Calculated properties

Q: What does HISS give for an isolated sheet of ZnMoO4 (zinc molybdenum oxide) [C2/c] (1L)?
A: The calculated Eg is 5.18 eV.
In experiments on bulk ZnMoO4 (wolframite, P2/c), the band gap is 3.22 eV.

Task: estimate the HSE06 hybrid DFT result for the (100) surface of Cs2CuAuCl6 (cesium copper gold chloride) [I4/mmm] (10.7 Å thick film).
Answer: calculated Eg 1.67 eV

Task: estimate the HSE06 hybrid DFT result for the V-Rh-Ni compound VRhNi2 [P4/mmm].
Answer: calculated Eg 0.00 eV

Task: estimate the PBE0 result for YSeO3F [P21/m].
Answer: calculated Eg 6.32 eV

Q: What does HSE06 hybrid DFT give for the (010) surface of Hf-Zr-Ru compound Hf5ZrRu6 [Cmmm] (6.8 Å thick film)?
A: The calculated Eg is 0.00 eV.

Task: estimate the HISS+SOC result for the (101) surface of Co-Sn compound CoSn4 [P4/nbm] (8.3 Å thick film).
Answer: calculated Eg 0.00 eV

Task: estimate the HISS result for a (0001)-oriented film of Cr-Pd-Cu compound CrPd3Cu3 (thickness t ≈ 11 Å (ordered-cell indices), V substitution at the outermost Cr sites).
Answer: calculated Eg 0.00 eV

Q: What does DFT (PBEsol) give for the (010) surface of Ca-Mg-Ni-In compound CaMgNi2In4 [Amm2] (8.4 Å thick film)?
A: The calculated Eg is 0.00 eV.